First-principles data

| crystal | system | method | maximum attractive force on the departing Cl atom [eV/Å] | upward shift of the chlorine atom where the force is largest [Å] | outgoing angle θ_out measured from the normal as the Cl gets clear of the surface [°] | lateral translational energy of Cl upon detachment from the surface [eV] | lattice kinetic energy as the departing Cl atom clears the slab [eV] | maximum slab-atom displacement d_max as the Cl clears the surface [Å] |
|---|---|---|---|---|---|---|---|---|
| Si0.5Ge0.5(100)-(2×1), with one H on each dimer atom, then modified (added HCl: 1.6 per nm²) | recoil ejection of Cl from the surface, kick along the outward normal to the Cl atom, which has 1 Cl-Si bond to the surface and is outermost, 1.22 nm² cell at 0 K, one trajectory after a recoil of 4.934 eV | r2SCAN molecular dynamics | 2.53 | 0.60 | 14 | 0.04 | 0.37 | 0.24 |